Simulation summary

formula  symmetry  method  shear modulus G [GPa]  modulus of elasticity [GPa]
Ca<sub>8</sub>H<sub>16</sub>TeO<sub>15</sub>  Cm, No. 8  r²SCAN+rVV10  13  33